Computed values

DFT-r2SCAN gives Hf₃VPd₁₂ [P4/mmm, #123] a mean Bader charge (Hf) of 1.84 e, a mean Bader charge (V) of 1.25 e and a mean Bader charge (Pd) of -0.56 e. r2SCAN+rVV10 predicts that Tl₃YCl₆ [C2, #5] has a mean Bader charge (Tl) of 0.75 e, a mean Bader charge (Y) of 2.17 e and a mean Bader charge (Cl) of -0.74 e. DFT-r2SCAN gives SrTeO₄ [I4₁/a, #88] a mean Bader charge (Sr) of 1.70 e, a mean Bader charge (Te) of 3.23 e and a mean Bader charge (O) of -1.23 e. r2SCAN+U predicts that Na3MnSiO4(CO3) [P21/m] has a mean Bader charge (Na) of 0.89 e, a mean Bader charge (Mn) of 1.86 e, a mean Bader charge (Si) of 3.31 e, a mean Bader charge (C) of 2.34 e and a mean Bader charge (O) of -1.45 e. DFT-r2SCAN gives LaSc2Zn9 [R-3m] a mean Bader charge (La) of 1.35 e, a mean Bader charge (Sc) of 1.47 e and a mean Bader charge (Zn) of -0.48 e. r2SCAN+U predicts that Mn2HfF8 [C2/m] has a mean Bader charge (Mn) of 1.68 e, a mean Bader charge (Hf) of 2.93 e and a mean Bader charge (F) of -0.79 e. DFT-r2SCAN gives ScAgGa₂ [Pnma, #62] a mean Bader charge (Sc) of 1.52 e, a mean Bader charge (Ag) of -0.62 e and a mean Bader charge (Ga) of -0.45 e. DFT-r2SCAN predicts that Cr2C [P-3m1] has a mean Bader charge (Cr) of 0.76 e and a mean Bader charge (C) of -1.53 e. DFT-r2SCAN gives TaVB₄ [P6/mmm, #191] a mean Bader charge (Ta) of 1.55 e, a mean Bader charge (V) of 1.29 e and a mean Bader charge (B) of -0.71 e. r2SCAN+rVV10 gives K2YbCuCl6 [Fm-3m] a mean Bader charge (K) of 0.90 e, a mean Bader charge (Yb) of 1.89 e, a mean Bader charge (Cu) of 0.88 e and a mean Bader charge (Cl) of -0.76 e. r2SCAN+rVV10 gives KIn₅Te₈ [C2/m, #12] a mean Bader charge (K) of 0.83 e, a mean Bader charge (In) of 0.88 e and a mean Bader charge (Te) of -0.65 e. DFT-r2SCAN gives VAu [C2/m, #12] a mean Bader charge (V) of 0.54 e and a mean Bader charge (Au) of -0.54 e. DFT-r2SCAN predicts that Cr₂Rh₅Ge [Pbam, #55] has a mean Bader charge (Cr) of 1.01 e, a mean Bader charge (Rh) of -0.47 e and a mean Bader charge (Ge) of 0.32 e. DFT-r2SCAN gives ordered Ba₁.₅Sr₀.₅Mg [P4/mmm, #123] a mean Bader charge (Ba) of 0.81 e, a mean Bader charge (Sr) of -0.22 e and a mean Bader charge (Mg) of -1.10 e. DFT-r2SCAN predicts that Y₆P₅Se [C2/m, #12] has a mean Bader charge (Y) of 1.84 e, a mean Bader charge (P) of -1.92 e and a mean Bader charge (Se) of -1.46 e. DFT-r2SCAN predicts that CaAgZn11 [C2/m] has a mean Bader charge (Ca) of 1.36 e, a mean Bader charge (Ag) of -0.54 e and a mean Bader charge (Zn) of -0.07 e.